DFT results

According to ωB97M-V//ωB97X-D3(BJ), the gas-phase dissociation ScCl2(NMe2)⁺ → ScCl(NMe2) + Cl⁺ (remark: not checked against measurements) has a dissociation energy at 0 K of 10.14 eV.
At the ωB97M-V//ωB97X-D3(BJ) level, Mn(CF₃)(CO)₄⁻(g) → Mn(CF₃)(CO)₃⁻(g) + CO(g) (remark: not checked against measurements; the double hybrid and the other functionals disagree; far from the other functionals) shows a dissociation energy at 0 K of 1.63 eV.
According to ωB97M-V//ωB97X-D3(BJ), the gas-phase dissociation Cu(nacnac)(OH2)⁺ → Cu(OH2)⁺ + nacnac (nacnac: N,N'-dimethyl-2,4-pentanediiminato) (remark: not checked against measurements; a structure keeps a stray imaginary mode) has a dissociation energy at 0 K of 3.71 eV.
At the ωB97M-V//ωB97X-D3(BJ) level, the gas-phase dissociation Pt(MeCp)Me2(NH2)⁺ → Pt(MeCp)Me2⁺ + NH2 (remark: not checked against measurements) shows a dissociation energy at 0 K of 1.96 eV.